Task: estimate the HSE06 result for a near-interface V_As in a pseudomorphic Al0.25Ga0.75As/GaAs(001) heterostructure (7.8 Å from interface 2 on the Al0.25Ga0.75As side, at a site with 1 Al and 3 Ga nearest neighbours) (remark: one site in one model; a metastable level; not converged with the cell's size; this method missed its lab check; includes rebonding).
Answer: vertical level above valence band of GaAs (charge -2 to -3) 1.43 eV, relaxation energy after the vertical transition (charge -2 to -3) 0.35 eV, vertical level above valence band of GaAs (charge -3 to -2) 0.78 eV, relaxation energy after the vertical transition (charge -3 to -2) 0.30 eV and mass-weighted displacement ΔQ between the charge states (-2/-3) 3.5 amu^½ Å